DFT results

cubic LaAlO3(110) on a half-Heusler TaRuSb(110) substrate / r2SCAN+rVV10 with HSE06 band edges / valence offset (film less substrate) -3.30 eV / conduction offset (film less substrate) 0.318 eV
corundum-type Cr2O3(01-12) on an α-B6O(01-12) substrate / r2SCAN+rVV10 with HSE06 band edges / valence offset (film less substrate) -1.59 eV / conduction offset (film less substrate) 0.151 eV
cubic GaN(110) on an orthorhombic Ag2SO4(011) substrate / r2SCAN+rVV10 with HSE06 band edges / valence offset (film less substrate) 1.04 eV / conduction offset (film less substrate) 0.878 eV
scheelite-type SrZnF4(001) on a cubic SrTiO3(100) substrate / r2SCAN+rVV10 with HSE06 band edges / valence offset (film less substrate) -2.37 eV / conduction offset (film less substrate) 1.95 eV
tetragonal Cu2S(100) on a cubic Rb3AuO(110) substrate / r2SCAN+rVV10 with HSE06 band edges / valence offset (film less substrate) -0.681 eV / conduction offset (film less substrate) -0.337 eV
rhombohedral perovskite PrAlO3(11-20) on a rhombohedral RbHoO2(10-14) substrate / r2SCAN+rVV10 with HSE06 band edges (remark: 4f levels left out) / valence offset (film less substrate) -0.863 eV / conduction offset (film less substrate) -0.483 eV
pyrite-type PtAs2(110) on a cubic BeS(110) substrate / r2SCAN+rVV10 with HSE06 band edges / valence offset (film less substrate) 1.73 eV
I-42d CuBSe2(103) on P42/nmc ZrO2(100), fit 2 / r2SCAN+rVV10 with HSE06 band edges / valence offset (film less substrate) 2.82 eV / conduction offset (film less substrate) -0.528 eV
trigonal Se(10-10) on an orthorhombic RbO(013) substrate, coincidence cell 2 / r2SCAN+rVV10 with HSE06 band edges / valence offset (film less substrate) -0.449 eV / conduction offset (film less substrate) -2.37 eV
hexagonal MoS2(0001) on a tetragonal LaCuOS(001) substrate / r2SCAN+rVV10 with HSE06 band edges / valence offset (film less substrate) -0.561 eV / conduction offset (film less substrate) -1.97 eV
P21/c Sr2B2O5(101) on P42/nmc ZrO2(100) / r2SCAN+rVV10 with HSE06 band edges / valence offset (film less substrate) -0.730 eV / conduction offset (film less substrate) -0.254 eV
P42/mnm TiO2(110) on I-42d CuBS2(101) / r2SCAN+rVV10 with HSE06 band edges / valence offset (film less substrate) -2.19 eV / conduction offset (film less substrate) -1.56 eV